Within transition-state theory on r2SCAN+rVV10 (no better than guessing on published processes), the initial uptake of tetrakis(dimethylamido)hafnium after the inhibitor hexamethyldisilazane (100 Pa; a full layer wherever it stays) on W(110) (clean) vs. a-HfO$_2$ (6.7 OH nm⁻²) (precursor partial pressure 10 Pa) (remark: this method missed its lab check on sticking probabilities; first steps on ideal surfaces, not a film's selectivity; one patch of a glass that a learned potential made; this approach missed its lab check on selectivity) is found to have a log10 of the uptake selectivity for W(110) over HfO$_2$ (ratio of rates) at 150 °C of -11.0, a log10 of the uptake selectivity for W(110) over HfO$_2$ (ratio of rates) at 250 °C of -11.0 and a log10 of the uptake selectivity for W(110) over HfO$_2$ (ratio of rates) at 350 °C of -10.9.